Calculations on the (100) surface of IrIn2O6 in Pnnm (10.0 Å film) with r2SCAN+D3(BJ)-ATM yield a density of electronic states g(E) within roughly 0.2 eV on either side of the Fermi level of 0.585 states/eV per atom. With DFT-PBEsol, we obtain for the (110) surface of LaPt3Al2 in Cmcm (19.0 Å film) a density of electronic states g(E) within roughly 0.2 eV on either side of the Fermi level of 0.488 states/eV per atom. Calculations on a (010)-oriented surface of Cu2GeS2Se in Imm2 (slab thickness = 16.8 Å) with DFT (LDA) yield a density of electronic states g(E) within roughly 0.2 eV on either side of the Fermi level of 0.044 states/eV per atom. Calculations on a (010) thin film of Ni5Si (≈11-Å-thick layer) with HSE12s yield a density of electronic states g(E) within roughly 0.2 eV on either side of the Fermi level of 0.193 states/eV per atom, a DOS spin polarization near E_F of 10.07 % and a highest spin magnetic moment among all atomic sites of 0.969 μB. Calculations on a (010)-oriented surface of AuCu4 in Immm (slab thickness = 3.5 Å) with DFT-r2SCAN (remark: doubtful) yield a density of electronic states g(E) within roughly 0.2 eV on either side of the Fermi level of 0.315 states/eV per atom. With LDA (VWN), we obtain for a (101)-oriented surface of Sc3Ir2Ni in P4/mmm (slab thickness = 12.0 Å) a density of electronic states g(E) within roughly 0.2 eV on either side of the Fermi level of 0.478 states/eV per atom. Calculations on a (110)-oriented surface of Fe2Pd3Au in P4/mmm (slab thickness = 3.9 Å) with DFT-r2SCAN yield a density of electronic states g(E) within roughly 0.2 eV on either side of the Fermi level of 0.709 states/eV per atom, a DOS spin polarization near E_F of -55.56 % and a highest spin magnetic moment among all atomic sites of 3.466 μB. With WC, we obtain for a (100)-oriented surface of LuPb2 in I4/mmm (slab thickness = 11.5 Å) a density of electronic states g(E) within roughly 0.2 eV on either side of the Fermi level of 0.883 states/eV per atom. Calculations on a (110) thin film of SrCa2Al (thickness ≈ 8 Å, indices referred to the ordered cell, Sc substituted for the outermost Ca) with rMS-RPBEl yield a density of electronic states g(E) within roughly 0.2 eV on either side of the Fermi level of 1.164 states/eV per atom. Calculations on a (100)-oriented surface of Ba2Y2Bi2S in I4/mmm (slab thickness = 12.9 Å) with BEEF-vdW yield a density of electronic states g(E) within roughly 0.2 eV on either side of the Fermi level of 0.950 states/eV per atom. With r2SCAN+SOC, we obtain for the (10-11) surface of Ta7Ir6 in R-3m (13.4 Å film) a density of electronic states g(E) within roughly 0.2 eV on either side of the Fermi level of 0.877 states/eV per atom. With DFT-HSE06, we obtain for ordered InP0.25As0.75 in R-3m a density of electronic states g(E) within roughly 0.2 eV on either side of the Fermi level of 0.466 states/eV per atom. With r2SCAN+rVV10, we obtain for the (100) surface of Co2WSi2 in I4/mmm (7.0 Å film) a density of electronic states g(E) within roughly 0.2 eV on either side of the Fermi level of 0.720 states/eV per atom. With BLYP, we obtain for a (100)-oriented surface of SrPtAuSn2 in P4/nmm (slab thickness = 4.7 Å) a density of electronic states g(E) within roughly 0.2 eV on either side of the Fermi level of 0.524 states/eV per atom. With DFT (LDA), we obtain for elemental gallium-III in I4/mmm a density of electronic states g(E) within roughly 0.2 eV on either side of the Fermi level of 0.356 states/eV per atom and an average v_F of 17.09 10⁵ m/s. Calculations on VMo in Pm-3m with DFT-r2SCAN yield a density of electronic states g(E) within roughly 0.2 eV on either side of the Fermi level of 0.678 states/eV per atom and an average v_F of 6.679 10⁵ m/s. Calculations on a (110)-oriented surface of HfTiCu in I4mm (slab thickness = 10.7 Å) with DFT-HSE06 yield a density of electronic states g(E) within roughly 0.2 eV on either side of the Fermi level of 0.753 states/eV per atom. With DFT-HSE06, we obtain for Y2CoZn in Fm-3m a density of electronic states g(E) within roughly 0.2 eV on either side of the Fermi level of 0.553 states/eV per atom and an average v_F of 5.467 10⁵ m/s. With DFT-r2SCAN, we obtain for a (100)-oriented surface of Ni6GeTe2 in I4mm (slab thickness = 7.4 Å) a density of electronic states g(E) within roughly 0.2 eV on either side of the Fermi level of 0.825 states/eV per atom. Calculations on Ru3CoNiAl5 in P4mm with BEEF-vdW yield a density of electronic states g(E) within roughly 0.2 eV on either side of the Fermi level of 0.554 states/eV per atom. Calculations on a (100)-oriented surface of LaPdGeN in P4/nmm (slab thickness = 3.9 Å) with r2SCAN+SOC (remark: doubtful) yield a density of electronic states g(E) within roughly 0.2 eV on either side of the Fermi level of 0.344 states/eV per atom. With HSEsol, we obtain for a (100)-oriented surface of MoAlSb in I4mm (slab thickness = 8.6 Å) a density of electronic states g(E) within roughly 0.2 eV on either side of the Fermi level of 0.396 states/eV per atom. With DFT-PBEsol, we obtain for a (110)-oriented surface of RuB (ruthenium monoboride) in I4_1md (slab thickness = 9.0 Å) a density of electronic states g(E) within roughly 0.2 eV on either side of the Fermi level of 0.765 states/eV per atom. Calculations on a (10-10)-oriented surface of Ti3Ir2NiGa3 in P-62m (slab thickness = 18.4 Å) with DFT-PBEsol yield a density of electronic states g(E) within roughly 0.2 eV on either side of the Fermi level of 0.641 states/eV per atom. Calculations on a (100)-oriented surface of Ag5Se2S in Imm2 (slab thickness = 10.9 Å) with DFT-r2SCAN yield a density of electronic states g(E) within roughly 0.2 eV on either side of the Fermi level of 0.496 states/eV per atom. Calculations on an isolated sheet of MnS2 (manganese disulphide) in R-3m (1 ML) with DFT (LDA) yield a density of electronic states g(E) within roughly 0.2 eV on either side of the Fermi level of 0.505 states/eV per atom, a DOS spin polarization near E_F of -25.32 %, a highest spin magnetic moment among all atomic sites of 2.343 μB, an E_MAE (easy axis > 0) of -0.080 meV per atom, an areal magnetocrystalline anisotropy energy density of the film (easy axis positive) of -0.450 mJ/m² and an orbital moment m_orb of the most strongly magnetic element of 0.001 μB. With DFT-PBEsol, we obtain for a (110)-oriented surface of Bi2Pd in Fm-3m (slab thickness = 11.9 Å) a density of electronic states g(E) within roughly 0.2 eV on either side of the Fermi level of 0.383 states/eV per atom. With DFT-PBEsol, we obtain for a (010) thin film of Y2NiGe (around 8 Å in thickness, indices relative to the ordered structure's axes) a density of electronic states g(E) within roughly 0.2 eV on either side of the Fermi level of 0.537 states/eV per atom. With optB86b-vdW, we obtain for a (101)-oriented surface of CuAl2Se4 in I-42m (slab thickness = 19.1 Å) a density of electronic states g(E) within roughly 0.2 eV on either side of the Fermi level of 0.686 states/eV per atom. With DFT (LDA), we obtain for a (001)-oriented surface of Rh2MoO6 in P4_2/mnm (slab thickness = 9.0 Å) a density of electronic states g(E) within roughly 0.2 eV on either side of the Fermi level of 0.609 states/eV per atom. Calculations on hafnium lead carbide MAX phase with rev-vdW-DF2 yield a density of electronic states g(E) within roughly 0.2 eV on either side of the Fermi level of 0.366 states/eV per atom. With DFT-PBEsol, we obtain for a (110)-oriented surface of CoPtNi2 in P4mm (slab thickness = 3.7 Å) a density of electronic states g(E) within roughly 0.2 eV on either side of the Fermi level of 1.577 states/eV per atom, a DOS spin polarization near E_F of -69.24 % and a highest spin magnetic moment among all atomic sites of 1.977 μB.